When polar orthorhombic (Pca21) HfO2 with Ho on 6.25% of the cation sites and compensating vacancies on 1.56% of the O sites (stress-free, one quasi-random Hf30Ho2O63 cell, uniform polarization reversal through the tetragonal structure) is calculated with r2SCAN+rVV10 (remark: the tetragonal structure is distorted; 4f levels left out), the transition-state cell volume normalized per cation site is 33.52 Å³ and the computed VBM–CBM gap (at the transition state) is 4.37 eV.